Q: What does GGA-PBEsol give for GdGa2AlO6 (No. 8)?
A: The mean distance from the Gd site to its 6 nearest neighbours is 2.258 Å.